Crystal & Symmetry & System & Functional & Remark & Result \\
\hline
CoVO4 & Cmmm & +2% biaxial strain in the (100) plane, other dimensions held & PBE & doubtful & strain energy per atom 12.48 meV per atom \\
Co11Pd3 intermetallic & #156 & (0001) plane strained biaxially by -1.2% & EAM (force field) & - & strain energy per atom 3.524 meV per atom; average in-plane stress (tensile positive) -4.029 GPa \\
Ti2HfCN2 & #156 & +2% [0001] uniaxial strain & PET-OMAD-S (machine-learned potential) & - & strain energy per atom 4.351 meV per atom; uniaxial stress (tension positive) 6.911 GPa \\
willemite-II Si3N4 & I-43d & -3% biaxial strain in the (110) plane & PBEsol & - & strain energy per atom 32.02 meV per atom; average in-plane stress (tensile positive) -18.37 GPa \\
magnesium zinc oxide (MgZn2O3) & #36 & +2% biaxial (010) strain at constant perpendicular cell length & PET-OMAD-S+D3(BJ) (machine-learned potential) & - & strain energy per atom 8.552 meV per atom; average in-plane stress (tensile positive) 5.693 GPa \\
zirconium sulfide (ZrS2) & #164 & -2.25% biaxial (0001) strain at constant perpendicular cell length & r²SCAN & doubtful: it includes the strain energy of another functional's geometry & strain energy per atom 35.18 meV per atom \\
Nb6AlSiC4 & P-6m2 & +3% shear strain between [11-20] and [1-100] & PET-MAD-S 1.6 (machine-learned potential) & - & strain energy per atom 3.647 meV per atom; shear stress σs 3.007 GPa \\
Si2N2O & #36 & +2% biaxial (100) strain at constant perpendicular cell length & PBE+D3(BJ) & - & strain energy per atom 8.078 meV per atom; average in-plane stress (tensile positive) 5.546 GPa \\
tantalum tungsten oxide (TaWO4) & #113 & uniaxial ε_[100] = +3%, ε⊥ = 0 & PET-OMat-S (machine-learned potential) & - & strain energy per atom 9.167 meV per atom; uniaxial stress (tension positive) 7.654 GPa \\
W2SSeTe2 & P3m1 & +3% biaxial strain in the (0001) plane, other dimensions held & rev-vdW-DF2 & - & strain energy per atom 23.38 meV per atom; average in-plane stress (tensile positive) 5.370 GPa \\
Nb5V2C3N4 & #44 & (001) plane strained biaxially by +2.4% & PET-OMAD-S (machine-learned potential) & - & strain energy per atom 18.24 meV per atom; average in-plane stress (tensile positive) 11.42 GPa \\
SbBN2 & #160 & (0001) plane strained biaxially by -0.8% & PET-OMAD-S (machine-learned potential) & - & strain energy per atom 2.327 meV per atom; average in-plane stress (tensile positive) -4.427 GPa \\
ordered Ge0.125Si0.875 & #25 & +1.5% shear, axes [100] and [010] & AM05 & - & strain energy per atom 0.669 meV per atom; shear stress σs 0.700 GPa \\
ordered Sn0.5Si0.5O2 & #65 & (001) plane strained biaxially by -1% & PBEsol & - & strain energy per atom 2.836 meV per atom; average in-plane stress (tensile positive) -4.342 GPa \\
ordered Mg0.25Cd0.75Te & #156 & +3% [11-20] uniaxial strain & LDA & - & strain energy per atom 3.429 meV per atom; uniaxial stress (tension positive) 1.129 GPa \\
aluminum scandium oxide (AlSc3O6) & #146 & -1.5% [0001] uniaxial strain & rigid-ion Morse (force field) & - & strain energy per atom 1.905 meV per atom; uniaxial stress (tension positive) -3.712 GPa \\